Computed values

| Crystal | Space group | Method | Result |
|---|---|---|---|
| LiTl2CdBr5 | Cmc21 | r²SCAN+rVV10 | average Li Bader charge 0.89 e; average Tl Bader charge 0.69 e; average Cd Bader charge 1.09 e; average Br Bader charge -0.67 e |
| dititanium trioxide | Cc, monoclinic | r²SCAN+U | average Ti Bader charge 2.03 e; average O Bader charge -1.35 e |
| LaAt₂Br | Cmcm, orthorhombic | r²SCAN+rVV10 | average La Bader charge 1.85 e; average At Bader charge -0.58 e; average Br Bader charge -0.69 e |
| sodium lithium carbonate | P-62m, hexagonal | DFT-r2SCAN | average Na Bader charge 0.89 e; average Li Bader charge 0.90 e; average C Bader charge 2.36 e; average O Bader charge -1.39 e |
| CdVCl₄ | C2/m, monoclinic | r²SCAN+U+rVV10 | average Cd Bader charge 1.20 e; average V Bader charge 1.45 e; average Cl Bader charge -0.66 e |
| Pr₆N₃S₄Cl | Pnma, orthorhombic | DFT-r2SCAN | average Pr Bader charge 1.92 e; average N Bader charge -1.75 e; average S Bader charge -1.36 e; average Cl Bader charge -0.84 e |
| La3CuGa10 | Pmmm | DFT-r2SCAN | average La Bader charge 1.45 e; average Cu Bader charge -0.38 e; average Ga Bader charge -0.40 e |
| Na₂Ho₂B₂TeO₁₀ | P2₁/c, monoclinic | DFT-r2SCAN | average Na Bader charge 0.89 e; average Ho Bader charge 2.26 e; average B Bader charge 2.41 e; average Te Bader charge 3.43 e; average O Bader charge -1.46 e |